When tetragonal CuRu4Ti5 (P4/m) is calculated with r2SCAN+SOC, the electronic DOS in a window of about ±0.2 eV centered on the Fermi energy is 0.655 states/eV per atom.
When orthorhombic NbCuK2Se4(100) surface (Fddd) (t_film = 7.1 Å) is calculated with hybrid DFT (HSE06) (remark: doubtful: it includes the strain energy of another functional's geometry), the surface energy per unit area is 0.87 J/m².
We ran EAM (force field) on the (110) surface of NiCuAl2 (Fm-3m) (10.3 Å film) and found that its surface energy per unit area is 1.23 J/m².
We ran r2SCAN+D3(BJ)-ATM on a neutral O interstitial in Pd5Cu4 (I4/mmm) (27-atom cell) and found that its electronic DOS in a window of about ±0.4 eV centered on the Fermi energy is 0.863 states/eV per atom.
When cubic Hg3BeS4 (P-43m) is calculated with hybrid DFT (HSE06), the median optical excitation energy is 5.547 eV.
When the point defect V_Br (q = 0) in tetragonal Cs2BrClF2 (I4mm) (30-atom simulation cell) is calculated with optB86b-vdW, the cell spin magnetic moment is 1 Bohr magnetons and the maximum local spin moment is 0.490 Bohr magnetons.
When hexagonal BiSrNa(10-10) surface (P-62m) (t_film = 14.4 Å) is calculated with GW (G0W0 from PBE), the computed energy band gap is 0.73 eV.
When tetragonal W5Ta4 (I4/mmm) is calculated with hybrid DFT (HSE06), the volume is 16.7 Å³/atom.
When a two-dimensional structure of trigonal RhTeBr (P3m1) (1-layer slab) is calculated with r2SCAN+D3(BJ) (remark: doubtful), the ionization energy is 5.62 eV.
When the point defect Zn_In (site 2 of 5) in orthorhombic In5Ag8Ni (Amm2) (20% Zn-doped) is calculated with DFT (PBEsol), the electronic DOS in a window of about ±0.4 eV centered on the Fermi energy is 0.329 states/eV per atom.
We ran rMS-RPBEl on trigonal TaHf5C2 (P3m1) and found that its electronic DOS in a window of about ±0.4 eV centered on the Fermi energy is 0.752 states/eV per atom.
When tetragonal IrRb4O4(100) surface (I4/m) (t_film = 8.2 Å) is calculated with HISS (remark: not the ground state), the net magnetization is 0.33 μB per atom.
When the point defect Pd_Cr in cubic Laves phase Cr2Nb (1-in-16 replacement) is calculated with DFT (LDA), the electronic DOS in a window of about ±0.4 eV centered on the Fermi energy is 1.174 states/eV per atom.
When orthorhombic Ag5K3F8 (Amm2) is calculated with PET-MAD-S 1.6 (machine-learned potential), the ΔE_f is -1.79 eV/atom.
When tetragonal Al2CuNiRu(100) surface (I4mm) (t_film = 4.4 Å) is calculated with hybrid DFT (HSE06) (remark: doubtful: it includes the strain energy of another functional's geometry), the surface energy per unit area is 2.50 J/m².
We ran r2SCAN+SOC on tetragonal PtRh(110) surface (I41/amd) (t_film = 5.4 Å) and found that its electronic DOS in a window of about ±0.2 eV centered on the Fermi energy is 1.982 states/eV per atom.
When a film, in (100) orientation, of Sn2ZnY (roughly 9 Å in thickness, outermost Sn sites occupied by In) is calculated with hybrid DFT (HSE06), the computed energy band gap is 0.00 eV.
When tetragonal CuMo(110) surface (P4/mmm) (t_film = 5.4 Å) is calculated with DFT (PBEsol), the surface energy per unit area is 2.89 J/m².
We ran TASK on the point defect Ag_Ge (site 3 of 3) in triclinic CaGe2O5 (P-1) (1-in-8 replacement) and found that its computed energy gap between occupied and unoccupied states is 0.660 eV.
We ran DFT (PBEsol) on cubic Al2Lu6N (Fm-3m) and found that its ω_max(Γ) of the simulation cell is 425.3 cm-1, its Poisson's ratio (Voigt–Reuss–Hill average) is 0.219, its polycrystalline longitudinal sound velocity is 3.868 km s⁻¹, its transverse wave speed c_T in a polycrystalline solid is 2.321 km s⁻¹ and its Debye temperature from elastic constants is 274.8 K.
We ran MACE-MPA-0 (machine-learned potential) on YScRu3Ni (R3m) and found that its volume is 16.7 Å³/atom.
When tetragonal Co3Ti2Y(110) surface (P4/mmm) (t_film = 4.2 Å) is calculated with vdW-DF-C09, the electronic DOS in a window of about ±0.2 eV centered on the Fermi energy is 0.997 states/eV per atom.
When tetragonal Nb4N5(100) surface (I4/m) (t_film = 3.4 Å) is calculated with DFT (r2SCAN), the avg. NN distance r_NN is 1.994 Å, the height difference between the highest and lowest nuclei in the film is 2.836 Å and the min. internuclear distance is 1.882 Å.
We ran DFT (r2SCAN) on tetragonal HgCdTl4Si2Te8 (P-42m) and found that its ΔE_f is -0.31 eV/atom.